| formula | case | functional | remark | thermodynamically stable charge state for all Fermi levels in the gap of amorphous In2O3 [e] |
|---|---|---|---|---|
| tin substituting for indium near the interface of amorphous HfO2 on amorphous In2O3 | 6.6 angstroms inside the In2O3 (amorphous) from interface 1 | TASK | one site in one model; shallow levels aren't counted | 1 |